Calculated properties

Q: What does PBE give for VCr$_4$ReAs$_2$ in P$\bar{4}$m2, no. 115?
A: The K$_0$ is 234 GPa.

Task: estimate the PBE result for NbMnSi in P$\bar{6}$2m, no. 189.
Answer: K$_0$ 184 GPa

Task: estimate the r2SCAN+rVV10 result for U$_2$O$_3$Cl$_4$ in C2/m, no. 12.
Answer: K$_0$ 31 GPa

Task: estimate the r2SCAN+rVV10 result for AgIn$_3$Sb$_2$Te$_2$ in P$\bar{4}$m2, no. 115 (NM calculation).
Answer: K$_0$ 45 GPa

Task: estimate the PBE result for Sr$_2$Rh$_5$B$_4$ in Fmmm, no. 69.
Answer: K$_0$ 150 GPa

Task: estimate the r2SCAN+rVV10 result for Tl2TiO3 in Pnma.
Answer: K$_0$ 34 GPa

Task: estimate the r2SCAN result for TaOs in P4/mmm, no. 123.
Answer: K$_0$ 303 GPa

Task: estimate the PBE result for stannite copper cobalt germanium sulfide.
Answer: K$_0$ 77 GPa

Task: estimate the r2SCAN result for Na$_2$PtHgBi$_2$ in I$\bar{4}$2d, no. 122.
Answer: K$_0$ 43 GPa

Q: What does r2SCAN give for BaAuCd in P6$_3$/mmc, no. 194?
A: The K$_0$ is 39 GPa.

Task: estimate the r2SCAN result for LiPt$_2$Zn in P4/mmm, no. 123.
Answer: K$_0$ 153 GPa

Q: What does r2SCAN give for BaB2O3F2 in P321?
A: The K$_0$ is 94 GPa.